DFT results

crystal; case; functional; remark; ⁹¹Zr isotropic hyperfine coupling constant [MHz]
baddeleyite (zirconia); Al_{Zr}–V_{O} center, charge +2, spin 1/2, on the O site with 3 Zr at a mean 2.09 Å, about C1 symmetry, nucleus: Zr with 6 O at 2.02 to 2.22 Å, 2.15 Å from the atom with the most spin; DD-PBE0 on HSE06 geometries; "the isotropic part is numerically unsure by about 3 MHz; the isotropic part lacks core polarization"; 13.3